Relaxed structures from a DFT study of interstitial H near the interface of HfO2 on GaAs(110)

They can include metastable forms and reference structures, such as a clean host or a free molecule. Learned potentials proposed many of the starting structures, and made any amorphous part.

A periodic cell (As48Ga48H5Hf39O78, charge +1), relaxed in r2SCAN:
218
Lattice="11.3358 0 0 0 12.0234 0 -0.0142 0.5917 27.5038" pbc="T T T"
Ga 8.187 2.264 0.066
As 1.248 0.102 0.301
As 6.831 4.335 0.263
Ga 2.852 2.027 0.432
As 1.348 4.02 0.428
Ga 8.696 10.373 0.445
Ga 8.419 6.131 0.544
Ga 2.671 10.154 0.553
As 1.277 8.051 0.717
As 7.341 8.316 0.659
Ga 2.639 6.009 0.807
Ga 5.852 0.181 2.207
As 9.789 2.177 2.191
Ga 0.032 0.283 2.404
As 4.296 2.104 2.426
Ga 5.65 4.157 2.422
As 4.312 10.238 2.369
Ga 0.046 3.992 2.458
As 4.33 6.204 2.503
Ga 5.699 8.239 2.51
As 9.745 5.839 2.558
H 10.488 7.181 2.607
As 9.91 10.347 2.569
Ga 0.239 8.673 2.742
Ga 8.517 2.146 4.326
As 1.433 0.224 4.439
As 7.073 0.164 4.365
As 1.474 4.156 4.432
Ga 2.924 10.288 4.439
Ga 2.932 2.161 4.463
As 7.039 4.11 4.451
Ga 2.888 6.173 4.488
As 7.098 8.197 4.505
Ga 8.396 6.123 4.593
Ga 8.488 10.221 4.56
As 1.541 8.232 4.659
Ga 5.703 0.19 6.404
As 9.926 2.184 6.353
Ga 0.027 4.172 6.418
Ga 0.027 0.201 6.473
As 4.262 2.162 6.501
Ga 5.661 4.159 6.485
As 4.277 6.185 6.504
As 9.938 6.179 6.479
Ga 5.673 8.207 6.5
As 4.277 10.226 6.467
As 9.945 10.216 6.517
Ga 11.328 8.207 6.576
Ga 8.517 2.191 8.378
As 1.454 4.19 8.398
As 7.121 12.196 8.39
As 1.402 0.183 8.508
Ga 2.835 2.165 8.499
As 7.089 4.184 8.467
Ga 2.86 6.193 8.519
Ga 8.505 6.192 8.484
As 1.443 8.186 8.534
As 7.094 8.208 8.489
Ga 2.828 10.218 8.47
Ga 8.537 10.195 8.532
As 9.973 2.21 10.35
Ga 0.058 4.205 10.385
Ga 5.669 12.198 10.36
As 4.235 2.161 10.499
Ga 5.624 4.183 10.458
As 4.257 6.213 10.536
As 9.927 6.178 10.467
Ga 5.64 8.24 10.474
As 4.197 10.224 10.483
As 9.991 10.165 10.529
Ga 0.046 8.148 10.555
Ga 0.012 12.213 10.562
As 7.27 12.193 12.22
Ga 8.487 2.285 12.265
As 1.517 4.177 12.342
As 7.024 4.2 12.447
Ga 8.375 6.221 12.372
As 7.018 8.237 12.47
Ga 8.558 10.13 12.513
Ga 2.73 10.216 12.508
Ga 2.9 2.139 12.598
As 1.452 8.121 12.581
As 1.361 12.238 12.649
Ga 2.963 6.149 12.668
Ga 5.659 12.116 13.938
As 10.008 2.342 14.211
Ga 11.313 4.501 14.156
As 9.665 6.248 14.413
Ga 11.168 8.204 14.42
As 4.149 10.238 14.419
Ga 5.683 4.171 14.53
Ga 5.641 8.258 14.523
As 4.331 2.077 14.577
Ga 11.115 12.232 14.631
As 9.783 10.2 14.684
As 4.294 6.194 14.762
H 8.955 2.398 15.297
O 1.156 5.062 15.424
O 6.48 11.694 15.593
H 6.592 8.49 15.739
O 7.016 4.141 15.952
O 0.399 8.031 16.313
O 0.074 0.733 16.512
Hf 4.364 11.947 16.62
Hf 8.321 5.63 16.731
Hf 1.556 6.268 16.821
O 8.656 7.91 17.208
O 9.059 3.837 17.306
Hf 10.235 9.081 17.325
O 6.523 6.319 17.428
Hf 7.231 11.631 17.377
O 3.077 1.206 17.473
O 5.85 1.213 17.466
O 2.725 10.768 17.475
Hf 10.385 2.349 17.636
Hf 6.92 2.884 17.613
O 3.229 7.508 17.626
O 8.527 1.328 17.684
O 2.881 4.935 17.706
O 5.371 10.53 17.783
O 8.974 10.673 17.812
O 5.087 3.8 17.851
O 0.224 5.546 18.041
Hf 4.628 5.961 18.001
Hf 1.29 12.209 18.056
O 1.076 2.484 18.2
Hf 3.202 3.041 18.376
Hf 3.696 9.314 18.469
O 8.71 5.971 18.741
O 0.061 10.441 18.674
Hf 7.418 7.593 18.92
O 10.627 7.956 19.049
O 10.805 0.958 19.13
O 5.272 7.784 19.229
O 7.248 11.816 19.486
Hf 10.54 5.948 19.635
Hf 9.322 11.714 19.594
O 7.152 3.239 19.652
O 10.415 3.483 19.672
O 2.145 9.08 19.857
O 7.691 9.295 19.885
O 1.921 0.687 19.986
O 4.333 2.154 20.04
O 2.247 3.765 20.049
O 4.9 5.248 19.978
O 4.186 10.392 20.214
Hf 0.713 2.426 20.431
Hf 0.157 9.174 20.364
Hf 6.267 10.499 20.627
O 7.244 6.836 20.819
Hf 8.773 3.407 20.921
O 8.925 1.269 20.973
Hf 5.521 3.469 20.953
O 0.662 6.398 21.042
O 10.125 10.621 21.084
Hf 3.485 0.597 21.233
O 9.402 5.298 21.225
Hf 5.252 6.821 21.245
O 3.279 7.08 21.449
Hf 2.263 5.177 21.55
O 5.419 12.118 21.607
O 10.036 8.05 21.676
Hf 3.115 9.177 21.73
O 5.282 8.847 21.872
O 0.158 1.292 22.085
O 0.89 3.708 22.116
O 7.209 4.349 22.109
O 4.097 4.282 22.242
O 1.13 8.935 22.234
O 7.525 10.864 22.333
O 2.885 1.868 22.59
Hf 8.172 6.272 22.566
O 3.054 11.068 22.574
O 5.929 2.324 22.701
Hf 9.184 9.59 22.724
Hf 9.66 0.907 22.859
O 9.316 3.004 22.853
Hf 0.193 7.257 23.047
O 5.859 6.517 23.171
O 7.737 8.275 23.331
O 1.771 5.906 23.378
Hf 6.258 12.277 23.395
O 9.987 6.062 23.61
Hf 0.941 2.425 23.74
O 10.028 11.149 23.796
Hf 5.803 8.66 23.903
O 3.528 8.815 23.93
O 7.905 1.147 24.046
Hf 4.212 3.049 23.951
Hf 7.575 3.19 23.981
O 10.236 8.607 24.176
O 5.532 10.611 24.302
O 4.592 0.969 24.49
O 7.802 5.329 24.471
O 10.708 1.457 24.616
Hf 3.418 11.403 24.551
O 1.713 12.442 24.674
O 2.419 3.22 24.843
O 3.989 5.061 24.779
O 0.176 4.228 24.894
O 5.906 3.545 25.005
Hf 5.803 5.695 25.169
O 0.867 7.281 25.176
Hf 2.02 5.261 25.277
O 0.949 9.869 25.344
Hf 9.802 5.086 25.357
Hf 11.295 11.679 25.385
O 5.683 7.632 25.56
Hf 2.552 8.548 25.639
O 8.8 3.374 25.778
Hf 10.717 8.572 26.066
O 3.414 10.315 26.306
O 3.089 6.787 26.435
O 9.715 6.775 26.563
O 10.001 10.432 26.599
H 3.899 2.594 26.791
H 6.429 8.884 26.963
As 7.023 0.693 27.498

A periodic cell (As48Ga48H5Hf39O78, charge +1), relaxed in r2SCAN:
218
Lattice="11.3358 0 0 0 12.0234 0 -0.0142 0.5917 27.5038" pbc="T T T"
Ga 8.211 2.272 0.089
As 1.234 0.103 0.304
As 6.864 4.345 0.285
Ga 2.817 2.043 0.433
As 1.3 4.03 0.421
As 7.476 8.297 0.443
Ga 8.739 10.471 0.396
Ga 8.536 6.053 0.598
Ga 2.623 10.138 0.562
As 1.267 8.075 0.716
Ga 2.583 6.028 0.78
H 7.179 8.408 1.935
Ga 5.861 0.198 2.212
As 9.789 2.168 2.193
Ga 11.324 0.216 2.396
As 4.273 2.102 2.422
Ga 5.672 4.131 2.436
As 4.26 10.279 2.384
Ga 11.29 4.072 2.453
As 4.245 6.12 2.528
As 9.912 10.23 2.528
As 9.925 6.137 2.565
Ga 11.233 8.196 2.691
Ga 5.348 8.211 2.914
Ga 8.507 2.148 4.316
As 1.383 0.21 4.435
As 7.054 0.173 4.369
As 1.414 4.121 4.425
As 7.055 4.126 4.448
Ga 2.81 10.245 4.443
Ga 2.894 2.144 4.457
Ga 2.785 6.149 4.536
Ga 8.448 6.119 4.516
Ga 8.471 10.236 4.506
As 1.428 8.197 4.561
As 7.087 8.184 4.584
Ga 5.659 0.169 6.396
As 9.895 2.169 6.357
Ga 11.327 4.159 6.423
Ga 11.323 0.181 6.475
As 4.239 2.157 6.488
Ga 5.649 4.157 6.473
As 4.24 6.168 6.507
As 9.907 6.171 6.475
Ga 11.321 8.184 6.546
As 4.219 10.206 6.451
As 9.914 10.188 6.49
Ga 5.621 8.196 6.564
Ga 8.483 2.175 8.376
As 1.428 4.179 8.399
As 7.087 12.177 8.379
Ga 2.814 2.157 8.492
As 7.062 4.172 8.466
Ga 2.832 6.182 8.526
Ga 8.483 6.175 8.48
As 1.417 8.177 8.522
As 7.075 8.196 8.517
Ga 2.801 10.207 8.473
Ga 8.517 10.185 8.515
As 1.378 12.198 8.503
As 9.948 2.198 10.345
Ga 0.035 4.192 10.387
Ga 5.648 12.185 10.359
As 4.215 2.15 10.495
Ga 5.602 4.172 10.461
As 4.236 6.202 10.539
As 9.908 6.168 10.464
Ga 0.026 8.139 10.545
Ga 5.617 8.231 10.495
As 4.175 10.214 10.485
As 9.971 10.156 10.518
Ga 11.329 12.205 10.561
As 7.256 12.182 12.214
Ga 8.47 2.275 12.265
As 1.499 4.165 12.344
As 7.007 4.192 12.449
Ga 8.362 6.211 12.372
As 7.005 8.228 12.483
Ga 8.547 10.121 12.51
Ga 2.714 10.209 12.511
Ga 2.887 2.13 12.6
As 1.437 8.113 12.573
As 1.345 12.231 12.647
Ga 2.944 6.139 12.666
Ga 5.652 12.105 13.939
As 9.991 2.33 14.211
Ga 11.299 4.487 14.161
As 9.658 6.241 14.411
Ga 11.163 8.194 14.418
As 4.136 10.232 14.421
Ga 5.675 4.165 14.538
Ga 5.624 8.25 14.532
As 4.324 2.068 14.578
Ga 11.109 12.225 14.634
As 9.776 10.192 14.683
As 4.275 6.186 14.762
H 8.935 2.385 15.294
O 1.141 5.038 15.435
O 6.481 11.683 15.593
H 6.569 8.478 15.753
O 7.018 4.137 15.955
O 0.406 8.018 16.307
O 0.087 0.729 16.511
Hf 4.376 11.936 16.622
Hf 8.328 5.625 16.734
Hf 1.574 6.256 16.813
O 8.667 7.908 17.212
O 9.069 3.831 17.303
Hf 10.25 9.075 17.323
O 6.534 6.315 17.437
Hf 7.244 11.625 17.375
O 3.093 1.198 17.477
O 5.867 1.208 17.463
O 2.743 10.761 17.482
Hf 10.4 2.345 17.637
Hf 6.936 2.878 17.617
O 3.245 7.501 17.635
O 8.544 1.321 17.689
O 2.901 4.926 17.699
O 5.388 10.523 17.786
O 8.989 10.668 17.813
O 5.106 3.796 17.866
Hf 4.643 5.957 18.015
O 0.254 5.545 18.052
Hf 1.305 12.202 18.057
O 1.092 2.479 18.199
Hf 3.222 3.032 18.376
Hf 3.716 9.307 18.476
O 8.728 5.967 18.742
O 0.084 10.434 18.666
Hf 7.435 7.59 18.926
O 10.646 7.954 19.047
O 10.822 0.952 19.13
O 5.29 7.782 19.24
O 7.26 11.811 19.485
Hf 10.56 5.949 19.636
Hf 9.334 11.713 19.592
O 7.17 3.237 19.656
O 10.431 3.478 19.671
O 2.169 9.078 19.865
O 7.711 9.291 19.893
O 1.941 0.682 19.988
O 4.354 2.147 20.045
O 2.27 3.759 20.047
O 4.912 5.248 19.989
O 4.205 10.391 20.222
Hf 0.733 2.423 20.426
Hf 0.18 9.172 20.362
Hf 6.286 10.496 20.636
O 7.263 6.829 20.824
Hf 8.792 3.407 20.923
O 8.942 1.268 20.973
Hf 5.54 3.465 20.956
O 0.687 6.394 21.042
O 10.146 10.618 21.076
Hf 3.504 0.59 21.237
O 9.425 5.296 21.228
Hf 5.275 6.82 21.259
Hf 2.289 5.172 21.547
O 3.302 7.08 21.456
O 5.44 12.117 21.615
O 10.063 8.046 21.67
Hf 3.139 9.175 21.74
O 5.307 8.846 21.881
O 0.179 1.291 22.081
O 0.914 3.706 22.11
O 7.228 4.35 22.115
O 4.12 4.279 22.248
O 1.154 8.934 22.236
O 7.549 10.864 22.336
O 2.911 1.866 22.593
Hf 8.198 6.268 22.571
O 3.083 11.063 22.588
O 5.955 2.325 22.71
Hf 9.209 9.587 22.717
Hf 9.682 0.908 22.857
O 9.336 3.005 22.856
Hf 0.219 7.251 23.042
O 5.876 6.52 23.188
O 7.762 8.273 23.323
O 1.799 5.899 23.377
Hf 6.282 12.276 23.401
O 10.013 6.058 23.61
Hf 0.972 2.423 23.734
O 10.054 11.148 23.784
Hf 5.835 8.659 23.918
Hf 4.243 3.048 23.958
Hf 7.599 3.189 23.99
O 3.567 8.807 23.951
O 7.93 1.145 24.054
O 10.26 8.604 24.17
O 5.564 10.611 24.32
O 4.618 0.967 24.499
O 7.83 5.326 24.476
O 10.736 1.457 24.608
Hf 3.448 11.396 24.567
O 1.748 12.445 24.678
O 2.448 3.22 24.842
O 4.022 5.061 24.785
O 0.208 4.217 24.876
O 5.934 3.546 25.02
Hf 5.838 5.699 25.181
O 0.893 7.276 25.168
Hf 2.05 5.255 25.274
O 0.973 9.868 25.324
Hf 9.84 5.074 25.356
Hf -0.01 11.679 25.37
O 5.794 7.641 25.587
Hf 2.564 8.541 25.651
O 8.825 3.374 25.795
Hf 10.747 8.572 26.058
O 3.424 10.31 26.326
O 3.131 6.782 26.433
O 9.756 6.762 26.56
O 10.03 10.449 26.577
H 3.876 2.607 26.802
H 6.05 8.861 27.45
As 7.003 0.722 27.477

A periodic cell (As48Ga48H5Hf39O78, net moment 1 μB), relaxed in r2SCAN:
218
Lattice="11.3358 0 0 0 12.0234 0 -0.0142 0.5917 27.5038" pbc="T T T"
Ga 8.189 2.471 0.108
Ga 8.766 10.184 0.245
As 1.31 0.054 0.286
As 7.257 0.204 0.295
As 6.837 4.536 0.282
As 1.219 3.977 0.447
Ga 8.384 6.467 0.406
Ga 2.795 2.04 0.458
Ga 2.75 10.106 0.568
As 1.389 8.058 0.725
Ga 2.553 5.921 0.889
H 6.8 7.642 1.604
As 9.748 2.147 2.21
Ga 5.755 0.141 2.327
Ga 11.291 0.158 2.32
As 4.262 2.104 2.432
Ga 11.156 4.14 2.414
Ga 5.627 4.166 2.437
As 9.787 6.234 2.435
As 4.37 10.117 2.385
As 9.845 10.179 2.464
As 4.198 6.109 2.624
Ga 5.679 8.038 2.621
Ga 11.239 8.179 2.633
Ga 8.471 2.146 4.332
As 1.371 0.154 4.376
As 7.058 0.151 4.409
Ga 2.815 2.148 4.42
As 1.32 4.133 4.4
As 7.058 4.146 4.429
Ga 2.852 10.188 4.379
Ga 8.433 6.176 4.486
As 1.402 8.19 4.543
Ga 8.439 10.17 4.488
Ga 2.74 6.132 4.558
As 7.034 8.173 4.617
Ga 5.617 0.162 6.398
Ga 11.324 0.156 6.436
As 9.886 2.147 6.358
Ga 11.298 4.149 6.425
Ga 5.631 4.155 6.442
As 4.191 10.194 6.443
As 4.197 2.161 6.453
As 4.215 6.163 6.519
As 9.895 6.163 6.454
Ga 11.308 8.177 6.53
As 9.9 10.18 6.471
Ga 5.605 8.192 6.562
Ga 8.465 2.163 8.367
As 1.412 4.173 8.398
As 7.044 4.165 8.448
As 7.06 12.173 8.377
Ga 2.802 2.155 8.477
Ga 2.821 6.174 8.529
Ga 8.466 6.174 8.456
As 1.404 8.17 8.515
As 7.051 8.19 8.525
Ga 2.784 10.202 8.462
Ga 8.495 10.178 8.495
As 1.365 12.194 8.487
As 9.933 2.196 10.34
Ga 0.022 4.19 10.384
Ga 5.632 12.181 10.36
As 4.203 2.149 10.487
Ga 5.597 4.17 10.452
As 4.228 6.199 10.54
As 9.893 6.167 10.451
Ga 0.014 8.139 10.536
Ga 5.612 8.23 10.503
As 4.161 10.21 10.479
As 9.956 10.156 10.504
Ga 11.318 12.203 10.547
As 7.249 12.182 12.21
Ga 8.462 2.276 12.262
As 1.488 4.167 12.345
As 6.999 4.194 12.447
Ga 8.357 6.212 12.367
As 6.997 8.229 12.493
Ga 8.543 10.121 12.507
Ga 2.709 10.213 12.509
Ga 2.881 2.132 12.594
As 1.429 8.115 12.569
As 1.335 12.234 12.641
Ga 2.939 6.139 12.66
Ga 5.66 12.11 13.945
As 9.981 2.331 14.209
Ga 11.295 4.487 14.169
As 9.654 6.244 14.409
Ga 11.164 8.194 14.423
As 4.136 10.24 14.42
Ga 5.673 4.173 14.545
Ga 5.612 8.249 14.538
As 4.325 2.073 14.573
Ga 11.104 12.23 14.639
As 9.775 10.193 14.682
As 4.258 6.188 14.759
H 8.927 2.387 15.292
O 1.133 5.034 15.45
O 6.499 11.699 15.594
H 6.552 8.472 15.764
O 7.018 4.147 15.961
O 0.41 8.017 16.308
O 0.09 0.733 16.511
Hf 4.384 11.942 16.624
Hf 8.333 5.638 16.744
Hf 1.587 6.257 16.82
O 8.67 7.912 17.219
O 9.079 3.841 17.297
Hf 10.255 9.082 17.33
O 6.54 6.322 17.45
Hf 7.251 11.632 17.386
O 3.098 1.207 17.47
O 5.873 1.219 17.467
O 2.763 10.77 17.489
Hf 6.946 2.887 17.626
O 3.269 7.502 17.64
O 8.543 1.334 17.698
Hf 10.403 2.352 17.655
O 2.914 4.932 17.708
O 5.401 10.529 17.763
O 9.002 10.681 17.824
O 5.117 3.808 17.879
Hf 4.657 5.961 18.047
O 0.271 5.551 18.067
Hf 1.31 12.201 18.055
O 1.094 2.479 18.2
Hf 3.229 3.034 18.38
Hf 3.743 9.309 18.482
O 8.742 5.97 18.75
O 0.11 10.43 18.65
Hf 7.445 7.59 18.95
O 10.653 7.959 19.044
O 10.824 0.943 19.137
O 5.308 7.783 19.269
O 7.266 11.807 19.496
Hf 10.574 5.962 19.649
Hf 9.333 11.717 19.621
O 7.194 3.249 19.665
O 10.426 3.462 19.669
O 2.197 9.089 19.849
O 7.737 9.295 19.9
O 1.954 0.686 19.98
O 4.379 2.167 20.03
O 2.279 3.751 20.047
O 4.941 5.265 20.008
O 4.268 10.357 20.225
Hf 0.736 2.416 20.436
Hf 0.209 9.174 20.353
Hf 6.325 10.489 20.686
O 7.285 6.824 20.841
Hf 8.806 3.405 20.948
O 8.937 1.266 21.007
Hf 5.556 3.479 20.961
O 0.729 6.414 21.02
O 10.164 10.605 21.075
Hf 3.516 0.622 21.234
O 9.457 5.289 21.244
Hf 5.302 6.824 21.311
Hf 2.3 5.166 21.548
O 3.333 7.092 21.49
O 5.454 12.131 21.608
O 10.106 8.045 21.672
Hf 3.174 9.198 21.745
O 5.371 8.856 21.938
O 0.149 1.299 22.086
O 0.89 3.713 22.087
O 7.238 4.358 22.13
O 4.14 4.299 22.238
O 1.185 8.946 22.203
O 7.57 10.864 22.384
O 2.9 1.927 22.538
O 3.047 11.108 22.528
Hf 8.233 6.274 22.595
O 5.943 2.342 22.725
Hf 9.267 9.581 22.745
Hf 9.66 0.914 22.914
O 9.324 3.015 22.894
Hf 0.29 7.268 23.036
O 5.936 6.554 23.237
O 7.826 8.251 23.306
O 1.785 5.839 23.368
Hf 6.242 12.307 23.416
O 10.048 6.104 23.631
Hf 0.949 2.432 23.732
O 10.084 11.156 23.801
Hf 4.214 3.022 23.947
O 3.543 8.957 23.884
Hf 7.593 3.221 24.023
Hf 5.919 8.715 23.969
O 7.895 1.168 24.101
O 10.411 8.64 24.159
O 5.508 10.64 24.285
O 4.553 0.935 24.47
O 7.828 5.361 24.506
O 10.745 1.458 24.629
Hf 3.365 11.275 24.555
O 1.789 12.523 24.603
O 3.982 5.048 24.721
O 2.429 3.205 24.846
O 0.181 4.231 24.892
O 5.902 3.59 25.024
O 1.128 7.339 25.128
Hf 5.744 5.709 25.186
Hf 2.027 5.225 25.3
O 1.258 9.955 25.284
Hf 0.105 11.66 25.343
Hf 9.835 5.131 25.378
O 5.129 7.657 25.481
Hf 2.951 8.397 25.711
O 8.806 3.408 25.822
Hf 11.014 8.573 26.035
O 3.606 10.242 26.377
O 9.935 6.821 26.519
O 3.114 6.555 26.568
As 7.507 9.034 26.611
O 10.302 10.439 26.603
H 3.856 2.698 26.827
H 6.211 9.24 27.332

A periodic cell (As48Ga48H5Hf39O78, net moment 1 μB), relaxed in r2SCAN:
218
Lattice="11.3358 0 0 0 12.0234 0 -0.0142 0.5917 27.5038" pbc="T T T"
As 7.034 0.086 0
Ga 8.205 2.249 0.104
As 7.288 8.184 0.16
As 1.254 0.13 0.301
As 6.872 4.309 0.299
Ga 2.844 2.052 0.442
As 1.32 4.024 0.424
Ga 8.857 10.594 0.505
Ga 8.502 6.07 0.609
Ga 2.621 10.148 0.566
As 1.238 8.08 0.702
Ga 2.589 6.034 0.782
H 8.436 8.767 1.049
Ga 5.827 0.167 2.218
As 9.809 2.176 2.198
As 4.298 10.216 2.344
Ga 0.053 0.266 2.415
As 4.291 2.102 2.431
Ga 11.307 4.088 2.448
Ga 5.643 4.155 2.423
Ga 5.681 8.201 2.409
As 4.29 6.185 2.482
As 9.931 6.128 2.559
As 10 10.28 2.617
Ga 11.244 8.185 2.695
Ga 8.507 2.157 4.306
As 1.443 0.208 4.441
As 7.069 0.169 4.358
As 1.454 4.142 4.408
As 7.067 4.144 4.426
As 7.099 8.189 4.424
Ga 2.869 10.222 4.392
Ga 2.919 2.158 4.459
Ga 8.464 6.147 4.502
Ga 2.845 6.175 4.484
Ga 8.478 10.222 4.52
As 1.458 8.198 4.552
As 9.919 2.175 6.339
Ga 5.679 0.169 6.38
Ga 0.019 4.169 6.397
Ga 5.673 8.199 6.437
As 4.25 10.2 6.42
Ga 0.012 0.182 6.455
As 4.271 2.167 6.486
Ga 5.68 4.166 6.453
As 4.276 6.18 6.475
As 9.928 6.174 6.463
Ga 0.009 8.185 6.531
As 9.937 10.192 6.493
Ga 8.508 2.178 8.358
As 1.452 4.186 8.382
As 7.089 8.198 8.45
Ga 2.831 10.206 8.443
As 7.109 12.179 8.37
Ga 2.837 2.162 8.479
As 7.087 4.176 8.456
Ga 2.864 6.189 8.493
Ga 8.505 6.184 8.463
As 1.441 8.179 8.511
Ga 8.537 10.183 8.506
As 1.404 12.198 8.489
As 9.97 2.2 10.335
Ga 5.669 12.188 10.347
Ga 0.058 4.197 10.37
Ga 5.625 4.174 10.447
Ga 5.643 8.231 10.441
As 4.233 2.152 10.489
As 4.257 6.205 10.519
As 9.926 6.171 10.455
Ga 0.049 8.141 10.535
As 4.196 10.214 10.466
As 9.99 10.157 10.513
Ga 0.017 12.204 10.545
As 7.27 12.184 12.213
Ga 8.491 2.276 12.255
As 1.515 4.17 12.335
As 7.024 4.192 12.443
Ga 8.379 6.213 12.362
As 7.019 8.229 12.446
Ga 8.564 10.122 12.502
Ga 2.735 10.208 12.497
Ga 2.902 2.131 12.59
As 1.45 8.114 12.572
As 1.36 12.229 12.642
Ga 2.965 6.144 12.651
Ga 5.666 12.106 13.941
As 10.01 2.334 14.207
Ga 11.315 4.496 14.154
As 9.661 6.241 14.413
Ga 11.171 8.195 14.422
As 4.153 10.229 14.414
Ga 5.685 4.166 14.53
Ga 5.644 8.245 14.503
As 4.334 2.068 14.574
Ga 11.117 12.225 14.632
As 9.784 10.191 14.684
As 4.289 6.188 14.752
H 8.955 2.391 15.292
O 1.154 5.055 15.428
O 6.485 11.688 15.599
H 6.608 8.469 15.711
O 7.015 4.136 15.959
O 0.399 8.021 16.318
O 0.077 0.725 16.516
Hf 4.366 11.934 16.623
Hf 8.321 5.627 16.74
Hf 1.561 6.258 16.827
O 8.656 7.905 17.22
O 9.062 3.83 17.307
Hf 10.239 9.073 17.337
O 6.522 6.313 17.437
Hf 7.232 11.623 17.388
O 3.079 1.197 17.474
O 5.851 1.206 17.471
O 2.731 10.758 17.485
Hf 10.387 2.341 17.646
Hf 6.922 2.877 17.622
O 3.232 7.498 17.64
O 8.527 1.322 17.692
O 2.888 4.926 17.71
O 5.372 10.519 17.779
O 8.978 10.668 17.818
O 5.091 3.795 17.862
O 0.229 5.54 18.047
Hf 4.633 5.954 18.026
Hf 1.292 12.197 18.063
O 1.079 2.477 18.204
Hf 3.209 3.029 18.385
Hf 3.703 9.304 18.487
O 8.712 5.962 18.747
O 0.068 10.428 18.68
Hf 7.417 7.582 18.939
O 10.808 0.945 19.134
O 10.632 7.948 19.057
O 5.277 7.778 19.243
O 7.246 11.799 19.495
Hf 10.546 5.942 19.645
Hf 9.322 11.704 19.609
O 7.155 3.232 19.659
O 10.417 3.473 19.677
O 2.153 9.079 19.873
O 7.702 9.285 19.897
O 1.931 0.682 19.988
O 4.343 2.147 20.044
O 4.912 5.245 19.991
O 2.256 3.757 20.054
O 4.203 10.375 20.227
Hf 0.72 2.42 20.437
Hf 0.163 9.161 20.383
Hf 6.277 10.482 20.657
O 7.244 6.824 20.833
Hf 8.775 3.402 20.931
O 8.931 1.261 20.977
Hf 5.526 3.462 20.968
O 0.669 6.389 21.043
O 10.134 10.613 21.093
Hf 3.492 0.589 21.243
O 9.404 5.293 21.228
Hf 5.259 6.807 21.285
O 3.285 7.073 21.452
Hf 2.265 5.173 21.56
O 5.425 12.111 21.619
O 10.044 8.046 21.685
Hf 3.125 9.167 21.755
O 5.289 8.832 21.901
O 0.168 1.284 22.083
O 0.896 3.702 22.115
O 7.212 4.346 22.12
O 1.139 8.92 22.245
O 4.109 4.286 22.253
O 7.535 10.864 22.341
O 2.903 1.87 22.589
Hf 8.177 6.264 22.587
O 3.057 11.062 22.579
O 5.939 2.319 22.71
Hf 9.186 9.58 22.741
Hf 9.672 0.898 22.868
O 9.319 2.998 22.857
Hf 0.191 7.249 23.077
O 5.856 6.509 23.208
O 7.728 8.267 23.321
O 1.786 5.903 23.386
Hf 6.266 12.273 23.409
O 9.99 6.042 23.61
Hf 0.959 2.419 23.745
O 10.023 11.145 23.808
Hf 4.228 3.045 23.969
Hf 7.591 3.181 24.003
Hf 5.802 8.641 23.956
O 3.533 8.812 23.962
O 7.916 1.138 24.055
O 10.229 8.595 24.18
O 5.542 10.604 24.311
O 4.606 0.963 24.502
O 7.812 5.316 24.487
O 10.721 1.459 24.605
Hf 3.432 11.388 24.565
O 1.743 12.451 24.677
O 2.436 3.214 24.847
O 4.011 5.047 24.807
O 0.198 4.203 24.876
O 5.922 3.523 25.027
Hf 5.827 5.674 25.218
O 0.825 7.263 25.174
Hf 2.031 5.256 25.289
O 0.894 9.863 25.319
Hf 9.83 5.056 25.366
Hf 11.319 11.683 25.393
O 5.758 7.612 25.617
Hf 2.471 8.546 25.65
O 8.81 3.352 25.795
Hf 10.6 8.59 26.099
O 3.369 10.314 26.307
O 3.085 6.793 26.412
H 8.41 8.832 26.352
O 9.796 6.673 26.605
O 10.081 10.565 26.682
H 3.901 2.623 26.807
